- ZrIrNiSn [R3m], -2.4% uniaxial strain along [11-20]: PET-MAD-S 1.6 (machine-learned potential) strain energy per atom -4.520 meV atom⁻¹, stress along the uniaxial loading direction (positive for tension) -1.450 GPa
- Sn5SSe3Te [I4mm, #107], -1% uniaxial strain along [001]: DFT (PBEsol) strain energy per atom 0.786 meV atom⁻¹, stress along the uniaxial loading direction (positive for tension) -0.966 GPa
- VCoGe2 [P4/nmm, #129], -0.5% biaxial strain in the (001) plane: SevenNet-l3i5 (machine-learned potential) strain energy per atom 0.494 meV atom⁻¹, average in-plane stress (tensile positive) -1.139 GPa
- AgCu [P4/mmm, #123], -2% uniaxial strain along [100]: DFT (r2SCAN) strain energy per atom 1.630 meV atom⁻¹, stress along the uniaxial loading direction (positive for tension) -1.911 GPa
- LiZnCdGaSe4 [I-4], +2.25% biaxial strain in the (110) plane: PET-OMat-S (machine-learned potential) strain energy per atom 6.012 meV atom⁻¹, average in-plane stress (tensile positive) 1.671 GPa
- Mo2O2ICl7 [P1, #1], +1.5% biaxial strain in the (100) plane, other dimensions held: rev-vdW-DF2 strain energy per atom 0.967 meV atom⁻¹, average in-plane stress (tensile positive) 0.604 GPa
- Ge2S3Te, 2D form, -0.8% biaxial strain in its plane: DFT (PBEsol) (remark: doubtful) strain energy per atom 1.765 meV atom⁻¹
- Cd3Hg2S3Te2 [I-4m2, #119], -1.2% uniaxial strain along [001]: SOGGA11 strain energy per atom 0.525 meV atom⁻¹, stress along the uniaxial loading direction (positive for tension) -0.327 GPa
- Mn2Co4SiGe [P4/mmm, #123], +2% biaxial strain in the (001) plane, other dimensions held: MACE-MPA-0 (machine-learned potential) strain energy per atom 11.26 meV atom⁻¹, average in-plane stress (tensile positive) 7.553 GPa
- stannite Cu2ZnGeTe4, +0.5% biaxial strain in the (110) plane: vdW-DF-cx strain energy per atom 0.429 meV atom⁻¹, average in-plane stress (tensile positive) 0.468 GPa
- In7GaSb8 [P-4m2, #115], +1.6% uniaxial strain along [110]: DFT (r2SCAN) strain energy per atom 1.015 meV atom⁻¹, stress along the uniaxial loading direction (positive for tension) 0.652 GPa
- calcium tungstate (CaWO4) [I41/a, #88], +3% uniaxial strain along [001], other dimensions held: DFT (PBEsol) strain energy per atom 3.435 meV atom⁻¹, stress along the uniaxial loading direction (positive for tension) 3.492 GPa
- InAlCl6 [C2, #5], +0.5% uniaxial strain along [100]: PET-MAD-S 1.6+D3(BJ) (machine-learned potential) strain energy per atom 0.094 meV atom⁻¹, stress along the uniaxial loading direction (positive for tension) 0.250 GPa
- Ba2Ag4In3Ga [P-4m2], +1% uniaxial strain along [110]: MACE-MPA-0 (machine-learned potential) strain energy per atom 0.174 meV atom⁻¹, stress along the uniaxial loading direction (positive for tension) 0.206 GPa
- high-pressure clinoenstatite (magnesium metasilicate) [C2/c, #15], +3.6% shear strain between [001] and [010]: DFT (r2SCAN) strain energy per atom 4.134 meV atom⁻¹, shear stress 3.654 GPa
- LiCuZnHfS4 [P222], -1% uniaxial strain along [010]: DFT (PBEsol) strain energy per atom 0.219 meV atom⁻¹, stress along the uniaxial loading direction (positive for tension) -0.320 GPa